Task: estimate the mBEEF result for Ta2Co3 intermetallic (space group Fdd2, #43).
Answer: density of states within about 0.4 eV of the Fermi level 0.823 states/eV per atom

Q: What does r2SCAN give for Zn at the Cd position in YbCdGe (ytterbium cadmium germanide) (space group P31m, #157) (substituted fraction x = 1/9) (remark: doubtful: two programs disagree under PBEsol)?
A: The density of states within about 0.4 eV of the Fermi level is 3.076 states/eV per atom.

Task: estimate the rev-vdW-DF2 result for TaRhCu2Ni2 intermetallic (space group Imm2, #44).
Answer: density of states within about 0.4 eV of the Fermi level 0.750 states/eV per atom and energy of mixing from TaRhNi4 and TaRhCu4 in the F-43m structure 10.80 meV/atom

Q: What does LDA give for a neutral interstitial H atom in Sc3Si5 (scandium silicide) (space group P1, #1) (supercell of 32 atoms)?
A: The density of states within about 0.4 eV of the Fermi level is 0.294 states/eV per atom.